r²SCAN+rVV10 shifted to the HSE06 gap run on C17H15CuNO4 in P-1, no. 2 finished: refractive index at long wavelengths = 1.75, electronic permittivity = 3.07, refractive index at 589 nm = 1.80, birefringence at long wavelengths = 0.385, birefringence at 589 nm = 0.430, Abbe number = 24
r²SCAN+U+rVV10 shifted to the HSE06 gap run on BaMnSn2F8 in P-1, no. 2 finished: refractive index at long wavelengths = 1.74, electronic permittivity = 3.02, refractive index at 589 nm = 1.77, birefringence at long wavelengths = 0.072, birefringence at 589 nm = 0.092, Abbe number = 29
r²SCAN+rVV10 shifted to the HSE06 gap run on o-silicon diphosphide in Pnma, no. 62 finished: refractive index at long wavelengths = 2.99, electronic permittivity = 8.94, refractive index at 589 nm = 3.29, birefringence at long wavelengths = 0.257, birefringence at 589 nm = 0.291, onset of direct absorption at 1 per μm = 2.29 eV
r²SCAN+U shifted to the HSE06 gap run on MgCo3(P2O7)2 in P2_1/c, no. 14 finished: refractive index at long wavelengths = 1.72, electronic permittivity = 2.94, refractive index at 589 nm = 1.73, birefringence at long wavelengths = 0.007, birefringence at 589 nm = 0.008, Abbe number = 61
r²SCAN shifted to the HSE06 gap run on Ac3Ga2RhO9 in P-3m1, no. 164 finished: refractive index at long wavelengths = 2.14, electronic permittivity = 4.59, refractive index at 589 nm = 2.19, birefringence at long wavelengths = 0.008, birefringence at 589 nm = 0.011, Abbe number = 34
r²SCAN+U shifted to the HSE06 gap run on Fe7Ti3O15 in Cc finished: refractive index at long wavelengths = 2.44, electronic permittivity = 5.96, refractive index at 589 nm = 2.55, birefringence at long wavelengths = 0.139, birefringence at 589 nm = 0.126, onset of direct absorption at 1 per μm = 1.53 eV
r²SCAN+rVV10 shifted to the HSE06 gap run on C30H24O4P2 in P-1, no. 2 finished: refractive index at long wavelengths = 1.77, electronic permittivity = 3.15, refractive index at 589 nm = 1.82, birefringence at long wavelengths = 0.090, birefringence at 589 nm = 0.100, Abbe number = 24
r²SCAN shifted to the HSE06 gap run on NaLi2InCl6 in R3 finished: refractive index at long wavelengths = 1.73, electronic permittivity = 2.99, refractive index at 589 nm = 1.75, birefringence at long wavelengths = 0.004, birefringence at 589 nm = 0.004, Abbe number = 39
r²SCAN shifted to the HSE06 gap run on Cd2OS in I-42d, no. 122 finished: refractive index at long wavelengths = 2.34, electronic permittivity = 5.45, refractive index at 589 nm = 2.43, birefringence at long wavelengths = 0.001, birefringence at 589 nm = 0.092, onset of direct absorption at 1 per μm = 1.38 eV
r²SCAN shifted to the HSE06 gap run on Na3YSc2S6 in C2/m finished: refractive index at long wavelengths = 2.28, electronic permittivity = 5.21, refractive index at 589 nm = 2.41, birefringence at long wavelengths = 0.140, birefringence at 589 nm = 0.183, Abbe number = 13
r²SCAN shifted to the HSE06 gap run on BiGaO2S in P4mm, no. 99 finished: refractive index at long wavelengths = 2.47, electronic permittivity = 6.12, refractive index at 589 nm = 2.59, birefringence at long wavelengths = 0.126, birefringence at 589 nm = 0.162, onset of direct absorption at 1 per μm = 3.71 eV
r²SCAN+rVV10 shifted to the HSE06 gap run on DyI2Cl in C2/m, no. 12 finished: refractive index at long wavelengths = 1.96, electronic permittivity = 3.82, refractive index at 589 nm = 2.02, birefringence at long wavelengths = 0.098, birefringence at 589 nm = 0.119, Abbe number = 19